Calculated properties

InGaZnO$_4$ in the amorphous state, Zn atom (bonded to 5 O; 3.16 Å from the defect) at interstitial H (charge -1; as H on metal; nearest metals Zn at 1.7 Å, Ga at 1.8 Å, Zn at 2.7 Å, Ga at 2.9 Å and Zn at 3.0 Å) by LAK on r2SCAN geometries (remark: such values missed their lab check; a learned potential made the glass; usually not the lowest form at this charge) => QCC C_Q for Zn-67 27.7 MHz